Calculated properties

TiRhCuPb [F-43m] / DFT (r2SCAN) (remark: without LO-TO splitting) / ω_max(Γ) 184 cm⁻¹
FeCo4Pd [P3m1], with the lattice vectors of FeCo4Ni / SevenNet-l3i5 (machine-learned potential) (remark: without LO-TO splitting) / ω_max(Γ) 442 cm⁻¹
AgSnGaF6 [P312], at 15 gigapascals / DFT (r2SCAN) (remark: without LO-TO splitting) / ω_max(Γ) 576 cm⁻¹
AuPd4In [P3m1] / PET-OMAD-S (machine-learned potential) (remark: without LO-TO splitting) / ω_max(Γ) 224 cm⁻¹